Task: estimate the r²SCAN result for O vacancy decorated with 2 H atoms near the amorphous HfO2/amorphous Al2O3 interface (a-Al2O3 side of interface 1, d = 0.1 Å) (remark: one site in one model; includes a wider rearrangement of the stack; not checked against measurements).
Answer: E_bind (>0 if bound) with respect to 2 separate H_i at 4.6 Å inside a-Al2O3, EF at the a-HfO2 conduction-band minimum 0.58 eV